First-principles data

At the rev-vdW-DF2//r2SCAN+rVV10 level, a neutral Sb atom on Si's site in clean P/Si(001)-2×1 (computational cell spanning 2.36 nm^2) (remark: r2SCAN+rVV10 missed its lab check; a carrier lies partly on the slab's underside; a state is metallic, and so sensitive to the k-mesh) shows a segregation energy from the ninth atomic layer to the second atomic layer (negative if favourable) of -0.53 eV, a segregation energy from the ninth atomic layer to the third atomic layer (between the dimer rows) (negative if favourable) of -0.25 eV, a segregation energy from the ninth atomic layer to the fourth atomic layer (between the dimer rows) (negative if favourable) of -0.15 eV, a segregation energy from the ninth atomic layer to the fourth atomic layer (under a dimer row) (negative if favourable) of 0.16 eV and a segregation energy from the ninth atomic layer to the sixth atomic layer (negative if favourable) of 0.01 eV.
At the r2SCAN+rVV10 level, a neutral Al atom on C's site in unterminated diamond(001) surface in its 2×1 reconstruction (1.01 nm² simulation cell) (remark: this method missed its lab check; a structure isn't fully relaxed; includes a rearrangement of the surface; its electronic state is in doubt; the dopant has lost some of that site's bonds) shows a segregation energy from the ninth atomic layer to the second atomic layer (negative if favourable) of -4.80 eV.
According to HSE06-D3(BJ)//r2SCAN+rVV10, a neutral As atom on C's site in unterminated diamond(001) surface in its 2×1 reconstruction (1.01 nm² simulation cell) (remark: r2SCAN+rVV10 missed its lab check; a carrier lies partly on the slab's underside; its electronic state is in doubt; the reference's carrier lies at the surface, so it depends on that one's depth) has a segregation energy from the ninth atomic layer to the second atomic layer (negative if favourable) of -4.10 eV, a segregation energy from the ninth atomic layer to the third atomic layer (between the dimer rows) (negative if favourable) of -3.21 eV, a segregation energy from the ninth atomic layer to the fourth atomic layer (between the dimer rows) (negative if favourable) of -2.29 eV, a segregation energy from the ninth atomic layer to the fourth atomic layer (under a dimer row) (negative if favourable) of 0.29 eV and a segregation energy from the ninth atomic layer to the sixth atomic layer (negative if favourable) of -0.45 eV.
At the rev-vdW-DF2//r2SCAN+rVV10 level, a neutral C atom on Si's site in clean Si(001)-2×1, calculated in a cell of four dimers (computational cell spanning 1.18 nm^2) (remark: r2SCAN+rVV10 missed its lab check) shows a segregation energy from the ninth atomic layer to the second atomic layer (negative if favourable) of -0.19 eV.
At the HSE06-D3(BJ)//r2SCAN+rVV10 level, a neutral N atom on Si's site in clean Si(001)-2×1, with its top layer of P (2.36 nm² cell) (remark: r2SCAN+rVV10 missed its lab check; includes a rearrangement of the surface; the dopant has lost some of that site's bonds) shows a segregation energy from the ninth atomic layer to the second atomic layer (negative if favourable) of -0.01 eV and a segregation energy from the ninth atomic layer to the third atomic layer (between the dimer rows) (negative if favourable) of 0.37 eV.